First-principles data

Task: estimate the r2SCAN result for double perovskite CaF6He2Zr.
Answer: cell parameter a 8.539 Å

Task: estimate the r2SCAN result for Te replacing S (TeS) (next to 1 Cu, 2 In and 1 Sn) in CuInS4Sn in Imma (1 in 16).
Answer: cell parameter a 7.500 Å, unit-cell parameter b 7.541 Å, cell parameter along the c axis 10.57 Å, average of the 4 shortest interatomic distances from the doping site 2.757 Å and relative change in mean atomic volume 2.563 %

Q: What does r2SCAN give for P substituting for As in In4N2AsSb in Pmm2 (1 in 4)?
A: The cell parameter a is 3.849 Å, the unit-cell parameter b is 8.055 Å, the cell parameter along the c axis is 5.781 Å, the average of the 4 shortest interatomic distances from the doping site is 2.517 Å and the relative change in mean atomic volume is -0.663 %.

Q: What does r2SCAN give for P replacing As (PAs) (site 3 of 3) in Al6As5Sb in P-4m2 (1 in 20)?
A: The cell parameter a is 4.071 Å, the cell parameter along the c axis is 17.23 Å, the average of the 4 shortest interatomic distances from the doping site is 2.411 Å and the relative change in mean atomic volume is -0.452 %.

Q: What does HSE06 give for Mg3S2Te4Zn3 in P1?
A: The cell parameter a is 4.274 Å, the unit-cell parameter b is 8.607 Å and the cell parameter along the c axis is 9.520 Å.

Q: What does r2SCAN give for CaHfK2Se4 in P2/m?
A: The cell parameter a is 7.210 Å, the unit-cell parameter b is 4.075 Å and the cell parameter along the c axis is 7.904 Å.

Q: What does r2SCAN give for LaNiP in P63/mmc?
A: The cell parameter a is 4.012 Å and the cell parameter along the c axis is 16.50 Å.

Task: estimate the r2SCAN result for Au replacing Co (AuCo) in CoIrTi2 in R-3m (1 in 8).
Answer: cell parameter a 4.341 Å, cell parameter along the c axis 10.64 Å, average of the 8 shortest interatomic distances from the doping site 2.728 Å and relative change in mean atomic volume 1.586 %

Q: What does r2SCAN give for Ga8Al3 in C2/m?
A: The cell parameter a is 8.889 Å, the unit-cell parameter b is 3.997 Å, the cell parameter along the c axis is 11.05 Å, the mass per unit volume is 5.632 g/cm3, the mean distance to the closest neighbouring atom is 2.813 Å and the conventional unit-cell parameter β is 106.5 degrees.

Task: estimate the r2SCAN result for Pb replacing S (PbS) (site 1 of 3) in C3Cu2S3 in P-1 (1 in 12).
Answer: cell parameter a 3.888 Å, unit-cell parameter b 8.299 Å, cell parameter along the c axis 8.617 Å, average distance from the impurity site to its closest neighbour 2.273 Å and relative change in mean atomic volume 2.726 %

Task: estimate the r2SCAN result for Si replacing Al (SiAl) (4-fold site) in Al5Ba3SnSr2 in P-6m2 (1 in 20).
Answer: cell parameter a 5.994 Å, cell parameter along the c axis 10.98 Å, average of the 4 shortest interatomic distances from the doping site 2.624 Å and relative change in mean atomic volume -0.127 %

Task: estimate the r2SCAN result for GaIn2Zr in P4/mmm.
Answer: cell parameter a 4.186 Å and cell parameter along the c axis 4.725 Å